Computed values

Within r2SCAN+rVV10, one O atom on free-standing graphene with a four-atom hole (one C and its three neighbours) whose 6 rim atoms each carry one H (remark: only between two bound sites, not for getting free) is found to have a zero-point energy correction to the permeation barrier from the adsorption site of -0.06 eV.
single Si atom on free-standing 1H-WS2 (monolayer), two S vacancies, one per face, at the shortest possible distance was studied in r2SCAN+rVV10 (remark: bonds of the sheet break open), where its zero-point energy correction to the permeation barrier from the adsorption site equals -0.01 eV.
one Cl atom on free-standing monolayer h-BN with an O-substituted single B vacancy (its 3 rim atoms replaced by O) was studied in r2SCAN+rVV10 (remark: bonds of the sheet break open; the atom probably desorbs more easily than it passes), where its zero-point energy correction to the permeation barrier from the adsorption site equals 0.04 eV.
Within r2SCAN+rVV10, one S atom on freestanding h-BN monolayer with a 4-atom nanopore (one B and its 3 nearest neighbours missing) (remark: bonds of the sheet break open; only between two bound sites, not for getting free; leaving the opening costs more) is found to have a zero-point energy correction to the permeation barrier from the adsorption site of 0.00 eV.